Calculated properties

Within HSE06 on r²SCAN geometries, an O atom (bonded to 2 In and 1 Ga at 1.83 to 2.11 Å) in amorphous InGaZnO4 of low density (5.24 g/cm³) (defect-free, quenched sample 8) (remark: such values missed their lab check; a learned potential made the glass) is found to have a ¹⁷O quadrupolar coupling constant C_Q of 5.01 MHz.